{"formula": "Mo2C", "sg": "Pbcn, No. 60", "case": "sulfur interstitial migration, host C pushed off its site and replaced by S in the relaxed initial state", "xc": "r2SCAN meta-GGA", "remark": "not checked against measurements; the lowest interstitial has a host atom off its site, which may take a high barrier to reach; in the undisturbed crystal it would dissolve less, bind to vacancies more strongly and perhaps move faster; reaching this path from the most stable site may cost more", "migration energy for three-dimensional diffusion excluding zero-point energy [eV]": 2.54, "ZPE-corrected migration barrier for 3D diffusion [eV]": 2.53}
{"formula": "Ti5Si3", "sg": "P63/mcm, No. 193", "case": "carbon interstitial migration", "xc": "PBEsol on rescaled r2SCAN geometries", "remark": "not checked against measurements; a lower path may have been missed", "migration energy for three-dimensional diffusion excluding zero-point energy [eV]": 3.85, "3D diffusion barrier with r2SCAN zero-point correction [eV]": 3.83}